DFT results

a single Cu adatom on Cu(111) with Mg in a quarter of its top layer
functional: r2SCAN+rVV10
remark: this method missed its lab check on metal adatoms; the added element's arrangement is assumed
ΔE_ads from the free atom (negative = exothermic): -3.414 eV